Within DFT (LDA), the (110) surface of HfH2Se2 (C2/m) (13.2 Å film) is found to have a calculated smallest direct gap of 1.018 eV.